* rosiaite-type calcium metaantimonate, temperature: 300: Boltzmann equation in PET-MAD, on a structure that the potential relaxed and DFT didn't mean phonon thermal conductivity κph at 300 K from the Peierls-Boltzmann equation with a learned interatomic potential 14.39 W/m·K, highest principal lattice thermal conductivity at 300 K from the Peierls–Boltzmann equation with a machine-learned force field 18.29 W/m·K, smallest principal value of the MLIP-based BTE lattice thermal conductivity tensor at 300 K 6.57 W/m·K, ratio of κL along the most conductive direction to that along the least conductive at 300 K (Boltzmann transport, ML interatomic potential) 2.78, isotopically pure mean κL at 300 K (MLIP, BTE) 14.56 W/m·K, mean relative phonon linewidth at 300 K (BTE, machine-learning potential) 0.8 %